Calculated properties

crystal; symmetry; case; theory; remark; result
amorphous In-Ga oxide (In:Ga = 1:1); -; "O atom (neighbours In at 2.14 Å (which has 5 O), In at 2.19 Å (6 O), In at 2.23 Å (6 O), In at 2.26 Å (6 O); 2.36 Å from the defect) at an O vacancy (charge +2; the missing O was bonded to 2 In and 1 Ga; nearest metals In at 2.1 Å, Ga at 2.5 Å, In at 2.6 Å, In at 3.2 Å and In at 3.3 Å)"; r2SCAN ΔSCF; "not checked against measurements; a learned potential made the glass; includes a lasting rearrangement of the glass; without the cell's charged background, about 0.2 eV higher per unit of positive charge"; O 1s core-level shift (CLS) from the mean O binding energy in the pristine film 0.41 eV
WO(OH)(a) + H(a) → WO(a) + H2O(a) on tetragonal WSi2(112) (Si-terminated); -; -; harmonic transition-state theory on rev-vdW-DF2; "this method missed its lab check on barriers; the saddle is only one stage's, and another may be higher; DFT didn't follow the whole path"; "log10 of the forward rate coefficient in s⁻¹ per surface site at 200 °C, for unit coverages of the reactants -6.0; log10 of the forward rate coefficient in s⁻¹ per surface site at 300 °C, for unit coverages of the reactants -2.8; log10 of the forward rate coefficient in s⁻¹ per surface site at 400 °C, for unit coverages of the reactants -0.6; lg(k_rev/s⁻¹) at 300 °C, site-normalised, unit coverages 8.3"
amorphous Si46N32C26H28 (SiCN:H, [H] = 21 at.%); -; one Ne atom; transition-state theory on rev-vdW-DF2 on r2SCAN+rVV10 geometries; "not checked against measurements; the glass is a bond-switching model; uncertain by an order of magnitude or more; a real film may be far more permeable; in some cells the top is approximate, as no saddle converged"; "log10 of the permeability coefficient in mol/(m·s·Pa) at infinite dilution and 25 °C, median over 5 simulation cells -34.8; log10 of the permeability coefficient in mol/(m·s·Pa) at infinite dilution and 200 °C, median over 5 simulation cells -27.1; log10 of the permeability coefficient in mol/(m·s·Pa) at infinite dilution and 400 °C, median over 5 simulation cells -23.2"
polar orthorhombic (Pca21) ZrO2; -; σij = 0 for all components; r2SCAN+rVV10; -; "lattice parameter a 5.271 Å; lattice parameter b 5.061 Å; cell length c 5.083 Å"
oxygen vacancy with 2 incorporated hydrogen atoms near the interface of amorphous Al2O3 on amorphous InGaZn4O7; -; depth in a-Al2O3 = 0.7 Å, relative to interface 1; HSE06; "one site in one model; includes a wider rearrangement of the stack; a lower structure may be missing; the passivant doesn't stay bonded at the defect; not checked against measurements"; "Eb relative to 2 free H atoms (positive if bound), EF at the VBM of a-InGaZn4O7 10.32 eV; energy released on binding 2 free H atoms, for EF at mid-gap of amorphous InGaZn4O7 7.85 eV; energy released on binding 2 free H atoms, for EF = E_CBM of amorphous InGaZn4O7 5.38 eV"
cubic germanium; Fd-3m, cubic; substitutional Sn on the Ge site at the 90° Shockley partial dislocation, Burgers vector 1/6⟨112⟩, line along ⟨110⟩, glide plane (111), core structure: glide set, with the double-period reconstruction, one defect per 16.1 Å of line; HSE06 on r2SCAN geometries; "the same calculation in r2SCAN missed its lab check in Si; an electronic state is unsure"; binding energy to the dislocation in charge state 0 (positive = attractive) 0.36 eV
Cl diffusion into the Al/Sc-terminated Al3Sc(111) surface; -; 1.1 Cl atoms/nm², from its most stable site on the surface to that 2.15 to 4.3 Å deep; rev-vdW-DF2; "not checked against measurements; the saddle leads to a state with a displaced host atom"; rate prefactor ν at 300 °C 7.6e+11 s⁻¹
a-InGaZnO4 obtained at a quenching rate of 270 K ps⁻¹; -; "O atom (bonded to 1 In, 1 Ga and 1 Zn; 3.10 Å from the defect) at interstitial H (charge -1; as H on metal; nearest metals In at 1.8 Å, Zn at 2.0 Å, Zn at 2.5 Å, Ga at 3.2 Å and Zn at 3.2 Å)"; HSE06 on r2SCAN geometries; "such values missed their lab check; a learned potential made the glass; usually not the lowest form at this charge; includes a lasting rearrangement of the glass"; ¹⁷O QCC (C_Q) 5.16 MHz